{"formula": "P63/mmc Zr(0001) on Pmc21 AlGaN2(100) [wurtzite (11-20)], fit 4", "xc": "r2SCAN+rVV10 with HSE06 band edges", "remark": "this method failed a lab check: a barrier's change between two metals on one substrate", "Schottky barrier height for electrons [eV]": 1.64, "Schottky barrier height for holes [eV]": 2.75}
{"formula": "2D heterostructure CdI2/MoO3", "xc": "r2SCAN+rVV10 with HSE06 band edges", "remark": "unreliable, as it has next to no gap; this method failed a lab check: barrier for holes", "barrier height for holes going from MoO3 to CdI2 [eV]": -2.56}
{"formula": "LaBi(100) on CaO(100)", "xc": "r2SCAN+rVV10", "remark": "this method failed a lab check: work of separation", "separation work [J/m2]": 0.847}
{"formula": "MgWO4(11-1) on monoclinic ZrO2(11-1)", "xc": "r2SCAN+rVV10", "separation work [J/m2]": 1.59, "closest atomic contact across the interface [Å]": 1.96, "interfacial dipole [eV]": -0.0176}
{"formula": "CaF2(110) on SrTiN2(001), lattice match 2", "xc": "r2SCAN+rVV10", "separation work [J/m2]": 0.573, "closest atomic contact across the interface [Å]": 2.46, "interfacial dipole [eV]": 0.534}
{"formula": "SrCN2(01-12) on a GaAs(110) substrate", "xc": "r2SCAN+rVV10 with HSE06 band edges", "barrier height for holes going from SrCN2 to GaAs [eV]": -2.67, "barrier height for electrons going from GaAs to SrCN2 [eV]": 0.431}
{"formula": "CaSO4(100) on YPO4(100)", "xc": "r2SCAN+rVV10", "separation work [J/m2]": 1.29, "closest atomic contact across the interface [Å]": 2.33, "interfacial dipole [eV]": -0.230}
{"formula": "YN(100) on Ho2O3(100)", "xc": "r2SCAN+rVV10", "separation work [J/m2]": 0.672, "closest atomic contact across the interface [Å]": 2.14, "interfacial dipole [eV]": -0.465}
{"formula": "PbI2(0001) [4H polytype] on CdTe(111)B", "xc": "r2SCAN+rVV10", "separation work [J/m2]": 0.267, "closest atomic contact across the interface [Å]": 3.41, "interfacial dipole [eV]": -0.461}
{"formula": "SrCl2(111) on an AgGaSe2(110) substrate", "xc": "r2SCAN+rVV10 with HSE06 band edges", "barrier height for holes going from SrCl2 to AgGaSe2 [eV]": -2.87, "barrier height for electrons going from AgGaSe2 to SrCl2 [eV]": 2.39}
{"formula": "tetragonal GeO2(100) on monoclinic ZrO2(110)", "xc": "r2SCAN+rVV10", "separation work [J/m2]": 0.870, "closest atomic contact across the interface [Å]": 1.81, "interfacial dipole [eV]": 1.99}
{"formula": "NbW9 intermetallic", "sg": "P-1", "case": "(01-1) surface", "xc": "DFT (r2SCAN)", "surface energy σ [J/m2]": 3.77}